Compound, System, Theory, Remark, Smallest bond length d(N–H) [Å], max. N-H bond distance [Å], Bond length d(N-Al) [Å], H···N distance of the donated hydrogen bond [Å], H···O distance of the donated hydrogen bond [Å]
"AlN(10-10), with one NH2 on each top Al and one H on each top N", "surface N atom (bonded to 3 H and Al; donating an H bond to N, donating an H bond to O; 0.1 Å above the adsorbate-free surface's top heavy atom) beside reacted acetic acid (split into C2H3O2 (with no bond to the surface) and H (on N)), coverage 1.08 per nm²", r²SCAN+rVV10, other products may be lower, 1.02, 1.05, 1.91, 1.91, 1.67